Calculated properties

With HSE06, we obtain for the (1 1 0) facet of Mg2ScZn (#99) (4.4 Å thick layer) (remark: doubtful: it includes the strain energy of another functional's geometry) a γ_surf of 0.91 J m⁻².
Calculations on the (11-20) surface of NaAg2TlSe2 (P-3m1) (11.1 Å film) with SCAN (remark: doubtful: it includes the strain energy of another functional's geometry) yield a γ_surf of 0.37 J m⁻².
Calculations on the (1 0 0) facet of LaCo2AsN (#63) (7.5 Å thick layer) with r2SCAN+rVV10 yield a γ_surf of 1.78 J m⁻².
With r²SCAN, we obtain for the (1 0 0) facet of BaZnGe3 (#107) (7.1 Å thick layer) a γ_surf of 0.50 J m⁻².
Calculations on the (11-20) facet of PtPd (#187) (4.1 Å thick layer) with PET-OMAD-S (machine-learned potential) yield a γ_surf of 2.02 J m⁻².
With r²SCAN, we obtain for the (1 1 0) facet of Sc2ZnGa (#225) (9.3 Å thick layer) a γ_surf of 1.40 J m⁻².
Calculations on the (0 0 1) facet of ZrFe4Si2 (#136) (9.2 Å thick layer) with r²SCAN yield a γ_surf of 2.28 J m⁻².
Calculations on the (10-11) facet of FeCo2Ni2 (#166) (4.2 Å thick layer) with PBEsol yield a γ_surf of 2.79 J m⁻².
With SevenNet-0 (machine-learned potential), we obtain for the (1 0 0) facet of BaSr2RhO5 (#71) (5.7 Å thick layer) a γ_surf of 0.89 J m⁻².
Calculations on the (1 0 0) facet of Ba2Si3O8 (#14) (12.4 Å thick layer) with PBEsol+D3(BJ) (remark: doubtful: it includes the strain energy of another functional's geometry) yield a γ_surf of 0.84 J m⁻².
With HSE06, we obtain for the (0 1 0) facet of KTlCdSnTe4 (#23) (4.2 Å thick layer) a γ_surf of 0.16 J m⁻².
Calculations on the (1 1 0) facet of CaBi (#123) (7.9 Å thick layer) with r2SCAN+D3(BJ) yield a γ_surf of 0.66 J m⁻².
With PBEsol, we obtain for the (1 1 0) facet of B2 ErZn (7.4 Å thick layer) a γ_surf of 1.11 J m⁻².
With HSE06, we obtain for the (10-11) facet of V7Co6 (#166) (11.9 Å thick layer) (remark: doubtful: it includes the strain energy of another functional's geometry) a γ_surf of 3.28 J m⁻².
Calculations on the (11-20) facet of CsAcS2 (#166) (8.9 Å thick layer) with PBEsol yield a γ_surf of 0.59 J m⁻².
With PET-OMat-S (machine-learned potential), we obtain for the (1 0 0) facet of MgSnFeF6 (#5) (10.5 Å thick layer) a γ_surf of 0.37 J m⁻².
Calculations on the (0 0 1) facet of RhPt2Bi4 (#12) (12.1 Å thick layer) with r2SCAN+D3(BJ)-ATM (remark: doubtful: it includes the strain energy of another functional's geometry) yield a γ_surf of 1.22 J m⁻².
Calculations on the (1 0 0) facet of GaB4As5 (#44) (6.9 Å thick layer) with WC (remark: doubtful: it includes the strain energy of another functional's geometry) yield a γ_surf of 1.20 J m⁻².
With PBEsol, we obtain for the (11-20) facet of Zr3NbC2N2 (#166) (6.4 Å thick layer) a γ_surf of 3.19 J m⁻².
With HSE06, we obtain for the (10-10) facet of Hf2ZnC (#194) (5.6 Å thick layer) (remark: doubtful: it includes the strain energy of another functional's geometry) a γ_surf of 2.05 J m⁻².
Calculations on the (110) surface of Fe2IrAl3 (P4/mmm) (4.1 Å film) with mBEEF (remark: doubtful: it includes the strain energy of another functional's geometry) yield a γ_surf of 1.90 J m⁻².
With r2SCAN+D3(BJ)-ATM, we obtain for the (10-10) surface of Ba7Sr4Ca (P-3m1) (17.5 Å film) (remark: doubtful: it includes the strain energy of another functional's geometry) a γ_surf of 0.45 J m⁻².
With r2SCAN+SOC, we obtain for the (1 1 0) facet of PdAg2GaF6 (#2) (6.5 Å thick layer) (remark: doubtful: it includes the strain energy of another functional's geometry) a γ_surf of 0.52 J m⁻².
Calculations on the (10-10) surface of Pd2NiTe6 (P-31m) (6.0 Å film) with PET-OMat-S (machine-learned potential) yield a γ_surf of 0.48 J m⁻².